Task: estimate the r2SCAN result for O vacancy with added S near the amorphous SiO2/amorphous InGaZnO4 interface (5.6 Å into the amorphous SiO2 from interface 1) (remark: one site in one model; shallow levels aren't counted; includes a wider rearrangement of the stack).
Answer: stable charge with the Fermi level at the VBM of amorphous InGaZnO4 2 e and stable charge with the Fermi level at the CBM of amorphous InGaZnO4 1 e